First-principles data

Calculations on mercury(II) phosphide in R-3m with r2SCAN+rVV10 yield a net magnetic moment of 0.00 μB per atom. With r2SCAN+D4, we obtain for C20H2O10N20Se18 in P-1 a net magnetic moment of 0.00 μB per atom. Calculations on CaMg4Zn4P6 in P-3m1 with r2SCAN yield a net magnetic moment of 0.00 μB per atom. Calculations on PdPtZn2 in P4/mmm with r2SCAN yield a net magnetic moment of 0.00 μB per atom.